tetragonal LiCl (space group P4$_{2}$/mnm), (101) surface plane, 10.1 Å thick layer | SCAN+rVV10 | ionization energy 7.77 eV
Pt3Ag2 (space group R-3m), (10-11) surface, 7.2 Å film | HSE (remark: doubtful: it includes the strain energy of another functional's geometry) | surface energy 1.59 J/m2
Heusler AlRu$_{2}$Nb, Cd$_{Al}$, 1 of 8 replaced | GGA-PBEsol | substitution energy 2.44 eV
orthorhombic FeSb$_{2}$ (space group Pnnm), (001) surface plane, 6.2 Å thick layer | r²SCAN (remark: doubtful: it includes the strain energy of another functional's geometry) | surface energy 1.24 J/m2
monoclinic Zn$_{2}$Li$_{4}$SiGeS$_{8}$ (space group C2) | DFT-LDA (remark: doubtful: it includes the strain energy of another functional's geometry) | energy of mixing from Li2ZnSiS4 and Li2ZnGeS4 in the I-4 structure 0.545 meV/atom
orthorhombic In$_{4}$Ni$_{2}$MgCa (space group Amm2) | r²SCAN | volume 20.2 Å³/atom
orthorhombic CuScB (space group Cmcm), V$_{Sc}^{×}$, calculated in a cell of 30 atoms | r2SCAN+rVV10 | density of states within about 0.4 eV of the Fermi level 0.388 states/eV per atom
orthorhombic ZnAg$_{2}$SiS$_{4}$ (space group Pmn2$_{1}$), (010) surface plane, 13.8 Å thick layer | GGA-PBEsol | calculated band gap 1.58 eV; vs measured: bulk ZnAg2SiS4 (monoclinic, Pc): band gap = 3.28 eV (direct)